DFT results

orthorhombic TiSi₂ (titanium silicide) in Fddd, #70, randomly distributed substitutional B on Si sites, 2.9 defects per 100 lattice sites, i.e. 4% of the Si sublattice; r2SCAN on PBEsol geometries; electronic density of states at the Fermi energy, N(EF) 0.37 states/(eV atom)
amorphous Ta₃₆Al₂₄N₄₀ (a-Ta₃₆Al₂₄N₄₀), structure obtained by quenching the liquid; DFT (PBEsol) (remark: a learned potential made the glass); Fermi-level density of states 0.33 states/(eV atom)
cubic Ta in Im-3m, #229, freestanding 3.04-nm-thick (110)-oriented thin film, 13 ML thick; RPBE on rescaled r2SCAN geometries (remark: a lower magnetic state may have been missed); electronic density of states at the Fermi energy, N(EF) 1.29 states/(eV atom)
cubic Au in Fm-3m, #225, free-standing [100] NW (diameter 0.57 nm), periodic cell containing 6 atoms; PBEsol + non-self-consistent spin-orbit coupling on rescaled r2SCAN geometries (remark: partly reconstructed from the ideal cut); electronic density of states at the Fermi energy, N(EF) 0.246 states/(eV atom)